Relaxed structures from a DFT study of Ag on Ga's site in GaAlSb2 (P-4m2)

They can include metastable forms and reference structures, such as a clean host or a free molecule. Learned potentials proposed many of the starting structures, and made any amorphous part.

A periodic cell (AgAl12Ga11Sb24, charge +2, net moment 2 μB), relaxed in HSE06:
48
Lattice="-4.3383 -8.6766 -6.1288 4.3383 -8.6766 6.1288 -8.6766 4.3383 6.1288" pbc="T T T"
Ag -4.332 -8.678 -6.081
Al -6.535 -6.504 -3.053
Sb -2.182 -13.026 -1.502
Sb -6.5 -8.683 -1.527
Sb -2.172 -8.683 -1.526
Sb -6.512 -4.32 -1.513
Sb -2.178 -4.322 -1.522
Ga -4.336 -8.67 -0.014
Ga -8.675 -4.346 0.023
Ga -4.338 -4.34 -0.003
Sb -4.347 -10.841 1.526
Sb -0.001 -10.828 1.545
Sb -8.665 -6.525 1.534
Sb -4.341 -6.508 1.518
Sb -0.002 -6.514 1.536
Sb -8.672 -2.157 1.53
Sb -4.336 -2.169 1.522
Sb -0.013 -15.103 1.593
Sb 0.005 -2.262 1.579
Al -6.518 -10.83 3.05
Al -2.178 -6.499 3.047
Al -6.5 -2.182 3.046
Al -2.181 -10.849 3.051
Al -10.828 -6.519 3.061
Al -6.496 -6.508 3.055
Al -10.828 -2.173 3.06
Al -2.18 -2.177 3.06
Sb -6.467 -13.019 4.576
Sb -6.501 -8.675 4.602
Sb -2.174 -8.674 4.585
Sb 2.126 -8.664 4.573
Sb -2.177 -4.351 4.605
Sb -6.5 -4.342 4.593
Sb -6.491 -0.014 4.591
Ga -8.671 -8.663 6.092
Ga -4.333 -8.681 6.114
Ga -0.014 -8.678 6.129
Ga -8.666 -4.334 6.088
Ga -4.343 -4.338 6.118
Ga -0.021 -4.326 6.124
Ga -8.664 -0.018 6.07
Ga -4.329 -0.005 6.118
Sb -4.331 -6.511 7.642
Sb -4.333 -2.176 7.646
Sb -0.005 -6.494 7.654
Al -6.485 -6.522 9.164
Al -2.18 -6.529 9.175
Al -6.494 -2.135 9.161

A periodic cell (AgAl12Ga11Sb24, charge +1, net moment 1 μB), relaxed in HSE06:
48
Lattice="-4.3383 -8.6766 -6.1288 4.3383 -8.6766 6.1288 -8.6766 4.3383 6.1288" pbc="T T T"
Al -6.518 -6.537 -3.098
Sb -6.442 -4.35 -1.558
Sb -2.143 -4.321 -1.556
Sb -2.189 -13.059 -1.539
Sb -6.501 -8.697 -1.539
Sb -2.164 -8.694 -1.545
Ga -4.331 -8.685 -0.027
Ga -8.599 -4.363 -0.038
Ga -4.295 -4.351 -0.029
Sb -4.343 -10.857 1.511
Sb -0.004 -10.854 1.515
Sb -8.648 -6.525 1.516
Sb -4.336 -6.519 1.499
Sb -0.003 -6.519 1.508
Sb -8.649 -2.184 1.508
Sb -4.328 -2.175 1.491
Sb 0.021 -15.148 1.567
Sb 0.03 -2.246 1.56
Al -2.176 -10.856 3.037
Al -10.816 -6.53 3.048
Al -6.491 -6.519 3.048
Al -2.177 -6.514 3.031
Al 2.153 -6.547 3.04
Al -10.809 -2.181 3.042
Al -6.483 -2.187 3.034
Al -2.167 -2.178 3.033
Al -6.497 -10.877 3.067
Sb -6.422 -13.026 4.637
Sb -6.514 -8.692 4.592
Sb -2.229 -8.682 4.579
Sb 2.115 -8.679 4.626
Sb -2.176 -4.359 4.582
Sb -6.49 -4.35 4.585
Sb -6.472 -0.019 4.581
Ga -8.691 -8.694 6.077
Ga -4.366 -8.683 6.125
Ga -0.059 -8.696 6.058
Ga -8.667 -4.346 6.078
Ga -4.333 -4.349 6.121
Ga -0.016 -4.344 6.109
Ga -8.647 -0.007 6.065
Ga -4.322 -0.024 6.13
Sb -0.013 -6.525 7.627
Sb -4.332 -6.513 7.667
Sb -4.333 -2.199 7.668
Al -6.516 -6.481 9.171
Al -2.158 -6.501 9.193
Ag -4.335 -4.359 12.233

A periodic cell (AgAl12Ga11Sb24, charge -1, net moment 1 μB), relaxed in HSE06:
48
Lattice="-4.3383 -8.6766 -6.1288 4.3383 -8.6766 6.1288 -8.6766 4.3383 6.1288" pbc="T T T"
Al -6.509 -6.481 -3.054
Al -2.164 -10.872 -3.047
Al -2.153 -6.461 -3.04
Sb -2.158 -8.668 -1.552
Sb -2.168 -13.057 -1.538
Sb -6.512 -8.668 -1.53
Sb -6.485 -4.312 -1.513
Sb -2.139 -4.284 -1.517
Ga -0.018 -13.077 0.002
Ga -8.677 -8.674 0.011
Ga -4.325 -8.661 -0.027
Ga -8.676 -4.319 -0.041
Ga -4.313 -4.314 -0.001
Sb -0.008 -10.861 1.489
Sb -4.325 -10.833 1.485
Sb -8.679 -6.489 1.52
Sb -4.349 -6.497 1.514
Sb -0.014 -6.488 1.5
Sb -8.679 -2.157 1.522
Sb -4.33 -2.148 1.526
Sb 0.013 -15.17 1.618
Sb 0.004 -2.163 1.612
Al -6.47 -10.876 3.045
Al -2.169 -10.845 3.044
Al 2.139 -10.811 3.044
Al 2.136 -6.55 3.048
Al -6.518 -6.508 3.064
Al -2.18 -6.511 3.053
Al -2.166 -2.185 3.087
Al -6.505 -2.145 3.058
Sb -6.474 -13 4.581
Sb -6.531 -8.694 4.586
Sb -2.205 -8.68 4.59
Sb 2.151 -8.682 4.577
Sb -2.194 -4.36 4.613
Sb -6.502 -4.326 4.592
Sb -6.503 0.029 4.596
Ag -8.67 -13.007 6.122
Ga -4.368 -8.667 6.122
Ga 0.003 -8.688 6.054
Ga 0 -4.351 6.117
Ga -8.682 -4.33 6.11
Ga -8.662 0.068 6.146
Ga -4.349 -4.349 6.154
Sb 0.017 -6.535 7.621
Sb -4.334 -6.518 7.68
Sb -4.339 -2.17 7.668
Al -2.122 -6.463 9.183

A periodic cell (AgAl12Ga11Sb24, charge -2), relaxed in HSE06:
48
Lattice="-4.3383 -8.6766 -6.1288 4.3383 -8.6766 6.1288 -8.6766 4.3383 6.1288" pbc="T T T"
Al -2.202 -10.896 -3.062
Al -6.465 -6.465 -3.074
Al -2.198 -6.444 -3.047
Sb -6.501 -8.668 -1.557
Sb -2.162 -8.672 -1.581
Sb -2.154 -13.054 -1.528
Sb -6.492 -4.319 -1.507
Sb -2.123 -4.297 -1.507
Ga -8.667 -8.679 -0.005
Ga -4.319 -8.667 -0.037
Ga -0.021 -8.674 -0.019
Ga -8.685 -4.319 -0.033
Ga -4.307 -4.313 -0.004
Ga -0.029 -13.053 0.059
Ga 0.011 -4.31 0.064
Sb -4.327 -10.832 1.489
Sb -0.016 -10.841 1.486
Sb -8.689 -6.499 1.521
Sb -4.346 -6.502 1.511
Sb -0.015 -6.519 1.502
Sb -8.696 -2.163 1.535
Sb -4.319 -2.153 1.531
Sb 0.02 -15.176 1.559
Sb 0.007 -2.184 1.556
Al -6.473 -10.874 3.058
Al -2.168 -10.844 3.055
Al 2.122 -10.818 3.06
Al 2.13 -6.557 3.065
Al -6.519 -6.519 3.064
Al -2.178 -6.519 3.061
Al -2.129 -2.202 3.069
Al -6.505 -2.149 3.056
Sb -6.468 -13.01 4.564
Sb -6.55 -8.692 4.6
Sb -2.207 -8.683 4.602
Sb 2.164 -8.694 4.566
Sb -2.199 -4.36 4.617
Sb -6.508 -4.333 4.589
Sb -6.514 0.014 4.602
Ag -8.66 -13.017 6.116
Ga -4.377 -8.672 6.131
Ga 0.022 -8.69 6.056
Ga 0.005 -4.357 6.12
Ga -4.355 -4.358 6.163
Sb 0.03 -6.541 7.626
Sb -4.343 -6.525 7.69
Sb -4.343 -2.169 7.668
Al -2.115 -6.476 9.189

A periodic cell (AgAl12Ga11Sb24, net moment 2 μB), relaxed in HSE06:
48
Lattice="-4.3383 -8.6766 -6.1288 4.3383 -8.6766 6.1288 -8.6766 4.3383 6.1288" pbc="T T T"
Al -6.513 -6.516 -3.089
Sb -2.171 -8.68 -1.551
Sb -2.19 -13.033 -1.529
Sb -6.503 -8.681 -1.541
Sb -6.451 -4.34 -1.548
Sb -2.142 -4.319 -1.542
Ga -0.027 -13 -0.013
Ga -8.663 -8.689 0.01
Ga -4.332 -8.674 -0.017
Ga -8.607 -4.343 -0.021
Ga -4.301 -4.338 -0.014
Sb -4.346 -10.84 1.52
Sb -0.009 -10.83 1.525
Sb -8.657 -6.511 1.521
Sb -4.34 -6.507 1.509
Sb -0.004 -6.516 1.523
Sb -8.661 -2.172 1.52
Sb -4.335 -2.166 1.503
Sb 0.014 -2.242 1.546
Sb 0.013 -15.129 1.55
Al -2.167 -2.171 3.046
Al -6.498 -10.862 3.089
Al -2.18 -10.84 3.059
Al 2.15 -10.812 3.074
Al -10.838 -6.521 3.051
Al -6.499 -6.508 3.065
Al -2.181 -6.505 3.053
Al 2.149 -6.534 3.073
Al -10.831 -2.16 3.052
Al -6.492 -2.171 3.053
Sb -6.42 -13.012 4.633
Sb -6.527 -8.675 4.605
Sb -2.238 -8.67 4.596
Sb 2.1 -8.672 4.631
Sb -6.5 -4.336 4.595
Sb -2.188 -4.343 4.594
Sb -6.482 -0.007 4.592
Ga -4.379 -8.666 6.149
Ga -0.065 -8.682 6.084
Ga -8.68 -4.335 6.101
Ga -4.344 -4.339 6.145
Ga -0.022 -4.332 6.126
Ga -8.655 -0.015 6.102
Sb -0.015 -6.512 7.637
Sb -4.341 -6.499 7.686
Sb -4.338 -2.181 7.681
Al -2.158 -6.486 9.215
Ag -4.335 -4.346 12.234

A periodic cell (AgAl12Ga11Sb24), relaxed in HSE06:
48
Lattice="-4.3383 -8.6766 -6.1288 4.3383 -8.6766 6.1288 -8.6766 4.3383 6.1288" pbc="T T T"
Al -6.534 -6.496 -3.045
Sb -2.187 -13.073 -1.542
Sb -6.52 -8.676 -1.513
Sb -2.151 -8.676 -1.537
Sb -6.48 -4.31 -1.515
Sb -2.15 -4.28 -1.529
Ga -8.675 -8.683 0.025
Ga -4.325 -8.666 -0.03
Ga -8.667 -4.332 -0.048
Ga -4.311 -4.324 -0.008
Sb -0.01 -10.882 1.494
Sb -4.334 -10.836 1.487
Sb -8.672 -6.492 1.524
Sb -4.349 -6.505 1.512
Sb -0.02 -6.476 1.495
Sb -8.67 -2.167 1.525
Sb -4.329 -2.15 1.521
Sb 0.007 -2.162 1.646
Sb 0 -15.184 1.654
Al -6.47 -10.89 3.045
Al -2.177 -10.849 3.033
Al 2.131 -6.558 3.029
Al -2.183 -6.509 3.044
Al -10.818 -6.533 3.085
Al -6.512 -6.514 3.062
Al -6.499 -2.155 3.054
Al -2.18 -2.183 3.091
Al -10.813 -2.147 3.082
Sb -6.484 -13.006 4.608
Sb -6.522 -8.704 4.59
Sb -2.209 -8.682 4.586
Sb 2.145 -8.681 4.592
Sb -2.193 -4.368 4.617
Sb -6.496 -4.334 4.597
Sb -6.486 0.028 4.596
Ga -0.01 -8.688 6.049
Ga -8.698 -8.766 6.093
Ga -4.363 -8.675 6.123
Ag 4.335 -8.677 6.123
Ga -0.006 -4.35 6.117
Ga -8.671 -4.336 6.101
Ga -8.657 0.084 6.102
Ga -4.345 -4.348 6.152
Sb 0.008 -6.537 7.626
Sb -4.331 -6.52 7.68
Sb -4.338 -2.182 7.681
Al -6.532 -6.467 9.155
Al -2.125 -6.461 9.18

A periodic cell (AgAl12Ga11Sb24, charge +2), relaxed in HSE06:
48
Lattice="-4.3383 -8.6766 -6.1288 4.3383 -8.6766 6.1288 -8.6766 4.3383 6.1288" pbc="T T T"
Al -6.533 -6.551 -3.121
Sb -6.413 -4.357 -1.577
Sb -2.146 -4.35 -1.572
Sb -2.213 -13.007 -1.515
Sb -6.497 -8.698 -1.545
Sb -2.186 -8.693 -1.548
Ga -8.648 -8.697 0.01
Ga -4.341 -8.68 -0.019
Ga -8.537 -4.368 -0.019
Ga -4.284 -4.359 -0.036
Sb -0.009 -15.094 1.496
Sb -8.637 -6.528 1.528
Sb -4.336 -6.513 1.504
Sb 0.005 -2.299 1.491
Sb -8.641 -2.179 1.513
Sb -4.34 -2.184 1.486
Sb -4.361 -10.837 1.552
Sb -0.009 -10.793 1.572
Sb 0.007 -6.535 1.552
Al -10.842 -6.507 3.005
Al -2.186 -6.494 3.042
Al -10.831 -2.207 2.996
Al -6.48 -2.193 3.041
Al -2.173 -2.165 3.007
Al -6.513 -10.846 3.123
Al -2.193 -10.832 3.069
Al 2.171 -10.804 3.096
Al -6.482 -6.501 3.06
Al 2.169 -6.509 3.088
Sb -6.518 -8.653 4.627
Sb -2.265 -8.652 4.606
Sb -6.492 -4.34 4.604
Sb -2.185 -4.333 4.586
Sb -6.456 -0.033 4.59
Sb -6.383 -13.004 4.708
Sb 2.06 -8.648 4.72
Ga -8.645 -0.08 6.037
Ga -0.131 -8.674 6.116
Ga -8.707 -8.592 6.082
Ga -8.676 -4.332 6.074
Ga -4.336 -4.32 6.137
Ga -0.045 -4.305 6.13
Ga -4.386 -8.653 6.171
Sb -4.337 -6.472 7.702
Sb -0.055 -6.48 7.66
Sb -4.328 -2.183 7.702
Al -2.192 -6.489 9.252
Ag -4.326 -4.357 12.231

A periodic cell (AgAl12Ga11Sb24, charge +1, net moment 3 μB), relaxed in HSE06:
48
Lattice="-4.3383 -8.6766 -6.1288 4.3383 -8.6766 6.1288 -8.6766 4.3383 6.1288" pbc="T T T"
Ag -4.327 -8.689 -6.092
Al -6.519 -6.515 -3.063
Sb -2.174 -13.032 -1.512
Sb -6.497 -8.695 -1.546
Sb -2.17 -8.694 -1.545
Sb -6.511 -4.341 -1.526
Sb -2.171 -4.339 -1.526
Ga -4.333 -8.683 -0.018
Ga -8.674 -4.356 0.023
Ga -4.337 -4.352 -0.004
Sb -4.34 -10.853 1.515
Sb -0.001 -10.832 1.534
Sb -8.668 -6.537 1.523
Sb -4.337 -6.522 1.51
Sb 0 -6.537 1.531
Sb -8.676 -2.173 1.524
Sb -4.333 -2.184 1.518
Sb -0.005 -15.108 1.562
Sb 0.003 -2.278 1.551
Al -6.514 -10.839 3.048
Al -6.501 -2.193 3.047
Al -2.177 -10.86 3.055
Al -10.839 -6.533 3.054
Al -6.497 -6.521 3.052
Al -2.175 -6.516 3.053
Al -10.838 -2.176 3.059
Al -2.17 -2.194 3.056
Sb -6.454 -13.029 4.552
Sb -6.506 -8.684 4.593
Sb -2.177 -8.689 4.582
Sb 2.122 -8.682 4.559
Sb -6.503 -4.355 4.584
Sb -2.18 -4.361 4.597
Sb -6.498 -0.03 4.585
Ga -8.673 -8.658 6.109
Ga -4.339 -8.693 6.118
Ga -0.012 -8.691 6.135
Ga -4.347 -4.354 6.122
Ga -8.671 -4.346 6.094
Ga -0.018 -4.341 6.122
Ga -8.666 -0.046 6.094
Ga -4.329 -0.017 6.109
Sb -4.333 -6.525 7.64
Sb 0 -6.508 7.647
Sb -4.333 -2.184 7.636
Al -6.491 -6.537 9.171
Al -2.177 -6.543 9.178
Al -6.494 -2.152 9.17

A periodic cell (AgAl12Ga11Sb24, charge +1, net moment 1 μB), relaxed in HSE06:
48
Lattice="-4.3383 -8.6766 -6.1288 4.3383 -8.6766 6.1288 -8.6766 4.3383 6.1288" pbc="T T T"
Al -6.521 -6.529 -3.073
Sb -2.187 -13.076 -1.523
Sb -6.506 -8.696 -1.525
Sb -2.161 -8.693 -1.524
Sb -6.48 -4.345 -1.532
Sb -2.161 -4.301 -1.524
Ga -4.333 -8.68 -0.013
Ga -8.66 -4.357 -0.013
Ga -4.321 -4.345 -0.005
Ag -0.02 -0.014 -0.001
Sb -4.347 -10.86 1.517
Sb -0.015 -10.875 1.513
Sb -8.666 -6.525 1.526
Sb -4.342 -6.518 1.518
Sb -0.02 -6.503 1.506
Sb -8.667 -2.178 1.521
Sb -4.325 -2.164 1.504
Sb 0.034 -15.16 1.616
Sb 0.048 -2.222 1.603
Al -2.181 -10.862 3.046
Al 2.146 -10.829 3.032
Al -2.179 -6.514 3.045
Al 2.134 -6.54 3.023
Al -6.492 -2.182 3.037
Al -6.518 -10.863 3.05
Al -10.811 -6.54 3.089
Al -6.505 -6.518 3.053
Al -10.807 -2.163 3.088
Al -2.165 -2.182 3.051
Sb -6.446 -13.033 4.594
Sb -6.519 -8.695 4.594
Sb -2.202 -8.687 4.585
Sb 2.151 -8.675 4.573
Sb -2.18 -4.36 4.601
Sb -6.502 -4.348 4.587
Sb -6.493 -0.016 4.589
Ga -8.69 -8.73 6.089
Ga -4.352 -8.694 6.11
Ga -0.005 -8.697 6.051
Ga -4.346 -4.352 6.126
Ga -0.017 -4.352 6.123
Ga -8.668 -4.347 6.097
Ga -8.662 0.027 6.085
Ga -4.335 -0.014 6.126
Sb -0.003 -6.532 7.636
Sb -4.35 -6.526 7.655
Sb -4.35 -2.19 7.657
Al -2.174 -6.523 9.172

A periodic cell (AgAl12Ga11Sb24, charge +2, net moment 2 μB), relaxed in DD-RSH-CAM:
48
Lattice="-4.3383 -8.6766 -6.1288 4.3383 -8.6766 6.1288 -8.6766 4.3383 6.1288" pbc="T T T"
Ag -4.332 -8.677 -6.08
Al -6.535 -6.503 -3.051
Sb -2.182 -13.027 -1.507
Sb -6.501 -8.684 -1.534
Sb -2.17 -8.683 -1.534
Sb -6.513 -4.319 -1.517
Sb -2.178 -4.321 -1.53
Ga -4.335 -8.67 -0.016
Ga -8.679 -4.346 0.022
Ga -4.336 -4.34 -0.003
Sb -4.348 -10.839 1.531
Sb -8.666 -6.525 1.54
Sb -4.341 -6.509 1.524
Sb -0.003 -6.511 1.54
Sb -8.672 -2.156 1.537
Sb -4.336 -2.168 1.527
Sb -0.014 -15.103 1.604
Sb 0 -10.829 1.55
Sb 0.006 -2.262 1.588
Al -2.177 -6.499 3.046
Al -6.499 -2.183 3.046
Al -2.181 -10.85 3.05
Al -6.518 -10.833 3.051
Al -10.828 -6.52 3.062
Al -6.496 -6.509 3.054
Al -10.829 -2.172 3.061
Al -2.18 -2.178 3.058
Sb -6.47 -13.02 4.569
Sb -6.501 -8.675 4.595
Sb -2.174 -8.675 4.579
Sb 2.13 -8.662 4.563
Sb -2.178 -4.351 4.599
Sb -6.5 -4.342 4.586
Sb -6.49 -0.014 4.584
Ga -8.671 -8.666 6.094
Ga -4.333 -8.681 6.114
Ga -0.009 -8.677 6.124
Ga -8.666 -4.335 6.089
Ga -4.344 -4.338 6.119
Ga -0.021 -4.326 6.124
Ga -8.664 -0.014 6.07
Ga -4.329 -0.006 6.118
Sb -4.331 -6.511 7.649
Sb -0.005 -6.496 7.66
Sb -4.334 -2.176 7.654
Al -6.486 -6.52 9.165
Al -2.179 -6.527 9.176
Al -6.497 -2.136 9.162

A periodic cell (AgAl12Ga11Sb24, charge +1, net moment 1 μB), relaxed in DD-RSH-CAM:
48
Lattice="-4.3383 -8.6766 -6.1288 4.3383 -8.6766 6.1288 -8.6766 4.3383 6.1288" pbc="T T T"
Al -6.52 -6.537 -3.097
Sb -2.162 -8.694 -1.552
Sb -6.441 -4.35 -1.564
Sb -2.142 -4.321 -1.564
Sb -2.189 -13.059 -1.546
Sb -6.502 -8.698 -1.544
Ga -4.33 -8.685 -0.029
Ga -8.602 -4.363 -0.041
Ga -4.292 -4.351 -0.029
Sb -4.343 -10.855 1.516
Sb -0.003 -10.855 1.52
Sb -8.65 -6.524 1.522
Sb -4.337 -6.52 1.505
Sb -0.003 -6.516 1.512
Sb -8.649 -2.186 1.514
Sb -4.328 -2.173 1.495
Sb 0.019 -15.145 1.577
Sb 0.028 -2.249 1.57
Al -2.176 -10.856 3.037
Al -10.818 -6.531 3.049
Al -6.492 -6.518 3.048
Al -2.176 -6.513 3.031
Al 2.151 -6.548 3.04
Al -10.81 -2.181 3.043
Al -6.482 -2.187 3.034
Al -2.168 -2.179 3.033
Al -6.497 -10.877 3.067
Sb -6.425 -13.026 4.625
Sb -6.515 -8.691 4.585
Sb -2.231 -8.682 4.574
Sb 2.124 -8.679 4.618
Sb -2.177 -4.359 4.577
Sb -6.49 -4.349 4.579
Sb -6.47 -0.019 4.574
Ga -8.692 -8.697 6.078
Ga -4.368 -8.684 6.127
Ga -0.054 -8.697 6.053
Ga -8.666 -4.346 6.08
Ga -4.333 -4.349 6.122
Ga -0.016 -4.345 6.109
Ga -8.647 -0.005 6.063
Ga -4.322 -0.024 6.131
Ag -8.67 4.317 6.113
Sb -0.013 -6.527 7.632
Sb -4.332 -6.513 7.674
Sb -4.333 -2.199 7.676
Al -6.516 -6.48 9.171
Al -2.158 -6.5 9.193

A periodic cell (AgAl12Ga11Sb24, charge -1, net moment 1 μB), relaxed in DD-RSH-CAM:
48
Lattice="-4.3383 -8.6766 -6.1288 4.3383 -8.6766 6.1288 -8.6766 4.3383 6.1288" pbc="T T T"
Al -6.51 -6.479 -3.053
Al -2.164 -10.873 -3.046
Al -2.153 -6.459 -3.039
Sb -2.155 -8.667 -1.56
Sb -2.169 -13.059 -1.545
Sb -6.513 -8.668 -1.537
Sb -6.484 -4.31 -1.517
Sb -2.138 -4.282 -1.523
Ga -0.019 -13.079 0
Ga -8.676 -8.674 0.012
Ga -4.324 -8.659 -0.03
Ga -8.678 -4.319 -0.042
Ga -4.311 -4.314 0
Sb -0.009 -10.864 1.492
Sb -4.325 -10.831 1.489
Sb -8.681 -6.488 1.525
Sb -4.349 -6.498 1.52
Sb -0.016 -6.486 1.503
Sb -8.679 -2.158 1.529
Sb -4.33 -2.146 1.531
Sb 0.013 -15.167 1.628
Sb 0.004 -2.165 1.621
Al -6.469 -10.876 3.045
Al -2.169 -10.845 3.043
Al 2.137 -10.81 3.042
Al 2.133 -6.553 3.046
Al -6.519 -6.508 3.064
Al -2.179 -6.511 3.052
Al -2.167 -2.187 3.087
Al -6.505 -2.144 3.058
Sb -6.478 -13 4.575
Sb -6.533 -8.694 4.579
Sb -2.207 -8.681 4.585
Sb 2.158 -8.684 4.571
Sb -2.195 -4.362 4.609
Sb -6.502 -4.326 4.586
Sb -6.502 0.03 4.589
Ga 0.006 -8.689 6.05
Ag -8.668 -13.006 6.128
Ga -4.37 -8.667 6.122
Ga 0 -4.351 6.117
Ga -8.681 -4.33 6.111
Ga -8.661 0.071 6.145
Ga -4.35 -4.349 6.156
Sb 0.018 -6.537 7.625
Sb -4.334 -6.519 7.687
Sb -4.34 -2.17 7.676
Al -2.121 -6.463 9.182

A periodic cell (AgAl12Ga11Sb24, charge -2), relaxed in DD-RSH-CAM:
48
Lattice="-4.3383 -8.6766 -6.1288 4.3383 -8.6766 6.1288 -8.6766 4.3383 6.1288" pbc="T T T"
Al -2.202 -10.897 -3.06
Al -6.466 -6.464 -3.072
Al -2.198 -6.442 -3.045
Sb -6.502 -8.668 -1.564
Sb -2.16 -8.672 -1.589
Sb -2.154 -13.057 -1.534
Sb -6.492 -4.317 -1.51
Sb -2.121 -4.294 -1.511
Ga -8.666 -8.679 -0.005
Ga -4.318 -8.666 -0.04
Ga -0.02 -8.674 -0.02
Ga -8.687 -4.318 -0.032
Ga -4.306 -4.313 -0.003
Ga -0.029 -13.057 0.059
Ga 0.013 -4.307 0.065
Sb -4.327 -10.83 1.493
Sb -0.017 -10.842 1.489
Sb -8.691 -6.499 1.526
Sb -4.347 -6.503 1.517
Sb -0.016 -6.518 1.506
Sb -8.697 -2.163 1.542
Sb -4.319 -2.152 1.536
Sb 0.02 -15.179 1.568
Sb 0.006 -2.181 1.566
Al -6.472 -10.873 3.056
Al -2.169 -10.844 3.055
Al 2.121 -10.819 3.058
Al 2.128 -6.557 3.063
Al -6.52 -6.519 3.063
Al -2.178 -6.519 3.062
Al -2.13 -2.204 3.071
Al -6.505 -2.148 3.055
Sb -6.468 -13.01 4.555
Sb -6.551 -8.692 4.594
Sb -2.207 -8.684 4.597
Sb 2.167 -8.694 4.558
Sb -2.201 -4.361 4.613
Sb -6.506 -4.333 4.583
Sb -6.513 0.015 4.596
Ag -8.658 -13.017 6.116
Ga -4.378 -8.673 6.132
Ga 0.024 -8.69 6.054
Ga 0.004 -4.358 6.12
Ga -4.356 -4.358 6.166
Sb 0.032 -6.543 7.631
Sb -4.343 -6.527 7.697
Sb -4.343 -2.167 7.675
Al -2.115 -6.477 9.187

A periodic cell (AgAl12Ga11Sb24, net moment 2 μB), relaxed in DD-RSH-CAM:
48
Lattice="-4.3383 -8.6766 -6.1288 4.3383 -8.6766 6.1288 -8.6766 4.3383 6.1288" pbc="T T T"
Al -6.513 -6.516 -3.089
Sb -2.17 -8.68 -1.558
Sb -6.45 -4.34 -1.554
Sb -2.19 -13.034 -1.535
Sb -6.504 -8.681 -1.547
Sb -2.14 -4.319 -1.549
Ga -0.028 -13.003 -0.011
Ga -8.663 -8.689 0.011
Ga -4.331 -8.673 -0.019
Ga -8.61 -4.343 -0.023
Ga -4.298 -4.338 -0.014
Sb -4.345 -10.839 1.525
Sb -0.009 -10.831 1.531
Sb -8.659 -6.51 1.527
Sb -4.34 -6.508 1.516
Sb -0.004 -6.515 1.527
Sb -8.661 -2.173 1.527
Sb -4.335 -2.164 1.508
Sb 0.011 -15.129 1.56
Sb 0.012 -2.243 1.556
Al -2.167 -2.172 3.046
Al -6.497 -10.861 3.088
Al -2.181 -10.84 3.059
Al 2.15 -10.811 3.074
Al -10.84 -6.522 3.052
Al -6.5 -6.508 3.064
Al -2.18 -6.505 3.053
Al 2.148 -6.533 3.072
Al -10.833 -2.16 3.053
Al -6.492 -2.171 3.053
Sb -6.422 -13.012 4.622
Sb -6.529 -8.675 4.599
Sb -2.24 -8.67 4.591
Sb 2.107 -8.671 4.622
Sb -6.5 -4.336 4.589
Sb -2.189 -4.343 4.589
Sb -6.481 -0.007 4.586
Ga -0.061 -8.683 6.079
Ga -8.68 -4.335 6.101
Ga -4.344 -4.339 6.147
Ga -0.022 -4.333 6.126
Ga -8.654 -0.012 6.102
Ga -4.381 -8.666 6.15
Sb -0.015 -6.515 7.642
Sb -4.341 -6.5 7.694
Sb -4.338 -2.181 7.688
Al -2.158 -6.485 9.214
Ag -4.332 -4.347 12.239

A periodic cell (AgAl12Ga11Sb24), relaxed in DD-RSH-CAM:
48
Lattice="-4.3383 -8.6766 -6.1288 4.3383 -8.6766 6.1288 -8.6766 4.3383 6.1288" pbc="T T T"
Ag -4.34 -8.676 -6.119
Al -6.535 -6.495 -3.047
Sb -2.188 -13.073 -1.55
Sb -6.519 -8.677 -1.522
Sb -2.151 -8.676 -1.546
Sb -6.477 -4.308 -1.522
Sb -2.147 -4.281 -1.537
Ga -8.673 -8.684 0.025
Ga -4.324 -8.665 -0.032
Ga -8.665 -4.332 -0.049
Ga -4.307 -4.325 -0.008
Sb -0.01 -10.881 1.5
Sb -4.336 -10.835 1.494
Sb -8.672 -6.492 1.53
Sb -4.349 -6.505 1.518
Sb -0.021 -6.478 1.501
Sb -8.668 -2.168 1.531
Sb -4.33 -2.149 1.525
Sb 0.001 -15.172 1.66
Sb 0.006 -2.174 1.651
Al -6.471 -10.889 3.048
Al -2.177 -10.849 3.031
Al 2.143 -10.804 3.027
Al 2.129 -6.56 3.031
Al -2.183 -6.51 3.043
Al -10.819 -6.534 3.084
Al -6.512 -6.513 3.061
Al -6.497 -2.156 3.054
Al -2.182 -2.185 3.088
Al -10.812 -2.145 3.081
Sb -6.486 -13.006 4.606
Sb -6.524 -8.702 4.583
Sb -2.213 -8.682 4.579
Sb 2.151 -8.682 4.59
Sb -2.194 -4.369 4.611
Sb -6.496 -4.334 4.589
Sb -6.483 0.026 4.588
Ga -0.011 -8.688 6.046
Ga -8.7 -8.761 6.093
Ga -4.366 -8.675 6.124
Ga -0.007 -4.35 6.117
Ga -8.671 -4.336 6.101
Ga -8.655 0.079 6.101
Ga -4.346 -4.347 6.153
Sb 0.006 -6.537 7.632
Sb -4.331 -6.52 7.688
Sb -4.338 -2.181 7.69
Al -2.126 -6.461 9.182

A periodic cell (AgAl12Ga11Sb24, charge +2), relaxed in DD-RSH-CAM:
48
Lattice="-4.3383 -8.6766 -6.1288 4.3383 -8.6766 6.1288 -8.6766 4.3383 6.1288" pbc="T T T"
Al -6.534 -6.553 -3.121
Sb -6.498 -8.699 -1.551
Sb -2.185 -8.693 -1.556
Sb -6.41 -4.359 -1.585
Sb -2.144 -4.351 -1.583
Sb -2.214 -13.006 -1.522
Ga -0.032 -12.93 -0.045
Ga -8.647 -8.699 0.011
Ga -4.34 -8.68 -0.02
Ga -8.537 -4.369 -0.022
Ga -4.28 -4.36 -0.037
Sb -0.011 -15.092 1.507
Sb -8.638 -6.527 1.535
Sb -4.336 -6.514 1.511
Sb 0.003 -2.303 1.5
Sb -8.641 -2.182 1.519
Sb -4.34 -2.183 1.489
Sb -4.362 -10.835 1.558
Sb -0.008 -10.792 1.58
Sb 0.008 -6.534 1.558
Al -10.844 -6.507 3.005
Al -2.185 -6.492 3.042
Al -10.833 -2.208 2.995
Al -6.479 -2.194 3.041
Al -2.174 -2.165 3.006
Al -6.513 -10.846 3.124
Al -2.193 -10.832 3.069
Al 2.171 -10.802 3.098
Al -6.483 -6.501 3.06
Al 2.169 -6.51 3.089
Sb -6.518 -8.653 4.621
Sb -2.268 -8.651 4.601
Sb -6.492 -4.34 4.598
Sb -2.186 -4.332 4.58
Sb -6.453 -0.034 4.583
Sb -6.384 -13.003 4.696
Sb 2.066 -8.646 4.71
Ga -8.644 -0.08 6.035
Ga -0.128 -8.674 6.111
Ga -8.677 -4.331 6.075
Ga -4.336 -4.319 6.137
Ga -0.045 -4.305 6.13
Ag -8.662 4.319 6.109
Ga -4.388 -8.653 6.174
Sb -4.339 -6.47 7.71
Sb -0.057 -6.482 7.667
Sb -4.329 -2.184 7.711
Al -2.193 -6.488 9.253
